DFT results

At the optB86b-vdW level, Ge2SiC (P-4m2) (+1% biaxial strain in the (100) plane) shows an average DOS within approximately ±0.2 eV of the Fermi level of 0.070 states/eV per atom, an E(ε) − E(0) of 2.310 meV atom⁻¹ and a mean in-plane stress σ_∥ (positive = tensile) of 2.271 GPa.
At the PBE+D4 level, Na5PF2 (P4/mmm) (at 9 GPa) (remark: doubtful) shows an average DOS within approximately ±0.2 eV of the Fermi level of 0.100 states/eV per atom.
At the GGA-PBE level, NaLaTa₂O₆ (P4/mmm, no. 123) ((110) in-plane biaxial strain of -1%) shows an average DOS within approximately ±0.2 eV of the Fermi level of 0.252 states/eV per atom.
According to GGA-PBE, face-centered cubic Pt has an average DOS within approximately ±0.2 eV of the Fermi level of 1.888 states/eV per atom, a ⟨v_F⟩ of 4.041 10⁵ m/s, a modulus of rigidity (Hill average) of 55.81 GPa, an isotropic Young's modulus in the Voigt–Reuss–Hill (VRH) scheme of 155.8 GPa, an elastic modulus C11 of 307.9 GPa and an elastic modulus C12 of 220.1 GPa. In the lab, it shows a shear modulus of 64 GPa (fcc), a Young's modulus of 172 GPa (293 K), a C11 of 347 GPa (cubic, single crystal, 298 K) and a C12 of 251 GPa (fcc).
At the SCAN level, HfTe₂ (P3̄m1, no. 164) shows an average DOS within approximately ±0.2 eV of the Fermi level of 0.249 states/eV per atom and a ⟨v_F⟩ of 4.887 10⁵ m/s.
According to WC, ThCr2Si2-type YIr₂Si₂ (under 6 GPa) has an average DOS within approximately ±0.2 eV of the Fermi level of 0.334 states/eV per atom.
According to LAK, ordered In₀.₅Ga₀.₅Sb (R3̄m, no. 166) has an average DOS within approximately ±0.2 eV of the Fermi level of 0.530 states/eV per atom and a ⟨v_F⟩ of 9.227 10⁵ m/s.
At the WC level, Hf2GeSn (P3m1) (on the lattice of Pb2GeSn) shows an average DOS within approximately ±0.2 eV of the Fermi level of 1.602 states/eV per atom and a ⟨v_F⟩ of 2.291 10⁵ m/s.
At the AM05+SOC level, PtNiGe2 (Pmc21) (-2.4% biaxial strain in the (001) plane) shows an average DOS within approximately ±0.2 eV of the Fermi level of 0.286 states/eV per atom.
According to r²SCAN, CaTi2Pb2 (P4/nmm) (at 8 GPa) has an average DOS within approximately ±0.2 eV of the Fermi level of 1.194 states/eV per atom.
According to LDA, MoN (P6₃/mmc, no. 194) ((0001) in-plane biaxial strain of -1%) has an average DOS within approximately ±0.2 eV of the Fermi level of 0.369 states/eV per atom, an E(ε) − E(0) of 4.873 meV atom⁻¹ and a mean in-plane stress σ_∥ (positive = tensile) of -8.082 GPa.
According to GGA-PBEsol, ordered MnP₀.₅As₀.₅ (Pmn2₁, no. 31) (+3% biaxial (001) strain at constant perpendicular cell length) (remark: doubtful: the average over energy may be far from the value at the Fermi level itself, and can even change the other way) has an average DOS within approximately ±0.2 eV of the Fermi level of 0.571 states/eV per atom.
At the MS2 level, A15 V3Si (Pm-3n) (remark: doubtful: the average over energy may be far from the value at the Fermi level itself, and can even change the other way) shows an average DOS within approximately ±0.2 eV of the Fermi level of 1.486 states/eV per atom.
At the GGA-PBE level, MnZn₃ (R3̄m, no. 166) (remark: not the ground state) shows an average DOS within approximately ±0.2 eV of the Fermi level of 0.645 states/eV per atom, a ⟨v_F⟩ of 4.146 10⁵ m/s, a near-E_F spin polarization of -19.25 %, a largest local spin magnetic moment μ_spin of 2.839 μ_B and a ΔE (vs. P63/mmc phase) of 105.5 meV atom⁻¹. As measured, MnZn3 (α) has an ordered moment of 2.5 μB (for Mn, neutron diffraction).
At the GGA-PBE level, Sb₄Bi₃Cl₃ (C2/m, no. 12) shows an average DOS within approximately ±0.2 eV of the Fermi level of 0.430 states/eV per atom.
According to r²SCAN, WCo₂ (Fd3̄m, no. 227) has an average DOS within approximately ±0.2 eV of the Fermi level of 0.994 states/eV per atom, a near-E_F spin polarization of -22.52 % and a largest local spin magnetic moment μ_spin of 1.901 μ_B.
At the revTPSS level, TaSbSe₅ (I4mm, no. 107) shows an average DOS within approximately ±0.2 eV of the Fermi level of 0.449 states/eV per atom.
At the GGA-PBEsol level, Ta3Al2C3Si2 (R3m) (+1.5% biaxial strain in the (10-10) plane) shows an average DOS within approximately ±0.2 eV of the Fermi level of 0.238 states/eV per atom, an E(ε) − E(0) of 7.117 meV atom⁻¹ and a mean in-plane stress σ_∥ (positive = tensile) of 5.922 GPa.
At the GGA-PBEsol level, Fe₂Co₃Ni₃ (Fmmm, no. 69) (-1.5% [010] uniaxial strain) shows an average DOS within approximately ±0.2 eV of the Fermi level of 0.855 states/eV per atom, a near-E_F spin polarization of -58.42 %, a largest local spin magnetic moment μ_spin of 2.646 μ_B, an E(ε) − E(0) of 1.235 meV atom⁻¹ and an applied uniaxial stress (σ > 0 for tension) of -2.245 GPa.
At the GGA-PBEsol level, MnSiSb₂ (P3m1, no. 156) ((0001) in-plane biaxial strain of +1.5%) shows an average DOS within approximately ±0.2 eV of the Fermi level of 0.472 states/eV per atom, a ⟨v_F⟩ of 4.271 10⁵ m/s, a near-E_F spin polarization of -33.96 % and a largest local spin magnetic moment μ_spin of 3.353 μ_B.
At the LAK level, CaZn5 (P6/mmm) shows an average DOS within approximately ±0.2 eV of the Fermi level of 0.315 states/eV per atom.
According to GGA-PBEsol, B2 CoAl has an average DOS within approximately ±0.2 eV of the Fermi level of 0.490 states/eV per atom, a ⟨v_F⟩ of 3.107 10⁵ m/s, a modulus of rigidity (Hill average) of 118.9 GPa, an isotropic Young's modulus in the Voigt–Reuss–Hill (VRH) scheme of 296.2 GPa, an elastic modulus C11 of 303.7 GPa and an elastic modulus C12 of 139.6 GPa. In experiments on it, the Young's modulus is 294 GPa (B2).
According to LDA, VTiGe2Si2 (F222) has an average DOS within approximately ±0.2 eV of the Fermi level of 0.353 states/eV per atom.
At the AM05 level, Cr₂VWMn₄ (R3̄m, no. 166) shows an average DOS within approximately ±0.2 eV of the Fermi level of 1.335 states/eV per atom.